{"formula": "zinc oxide ZnO", "case": "Mg-Al pair (Mg_Zn–Al_Zn), charge +1, Cs symmetry, local vibrational mode: the 2nd highest of 9", "xc": "PBEsol at r²SCAN's lattice", "remark": "its lab check passed, but had no case like this", "harmonic frequency [cm^-1]": 669}
{"formula": "dissociation of adsorbed SiFCH3 into adsorbed SiCH3 and F on the Si/Ti-terminated Ti5Si3(0001) surface", "xc": "r²SCAN+rVV10//rev-vdW-DF2", "remark": "the same calculation in rev-vdW-DF2 missed its lab check; run without spin, with rev-vdW-DF2's change with spin added; the program warned about an electronic state; the barrier may be too low, as DFT didn't follow the whole path", "reaction barrier measured from the adsorbed reactant [eV]": 0.18}